Within r2SCAN+D3(BJ), C3H6O (P2_1/c, #14) (under 6 GPa) (remark: doubtful) is found to have a harmonic mean of the directional hole effective masses of 3.613 m₀.
Within DFT-PBEsol, Ba2 O9 Sr1 Ti3 (Pm, #6) is found to have a calculated E_gap of 1.99 eV.
Within evGW0@PBEsol, molybdenum(IV) telluride (P-6m2, #187) (under 2 GPa) is found to have a calculated E_gap of 0.95 eV. As measured, MoTe2 (2H) at ambient pressure has a band gap of 1.0 eV (approximate value).
Within DFT-PBEsol, Pb3O4 (Pbam) (-1% biaxial strain in the (001) plane) is found to have a harmonic mean of the directional hole effective masses of 0.398 m₀, an energy difference ΔE with respect to the unstrained lattice of 0.921 meV/atom and an average in-plane stress (tensile positive) of -0.908 GPa.
Within DFT-PBEsol, ScCrO4 (I41/amd) (started as I41/amd) is found to have a net spin moment of 0.16 μB/atom.
C2 Se1 Sn1 Zr4 (P-6m2, #187) (ε_biax = -2.25% in the (0001) plane, all other strains zero) was studied in DFT-HSE06, where its density of states within about 0.2 eV of the Fermi energy equals 0.288 states/eV per atom, its energy difference ΔE with respect to the unstrained lattice equals 19.52 meV/atom and its average in-plane stress (tensile positive) equals -8.485 GPa.
Within DFT-PBEsol, Ge1 Ni3 Ru3 Si5 (P4mm, #99) is found to have a min. optical phonon freq. at Γ (imag. as negative) of 62.83 cm^-1.
Within r2SCANh, Br3 H1 Si1 (P6_3, #173) is found to have a calculated E_g (direct) of 6.202 eV.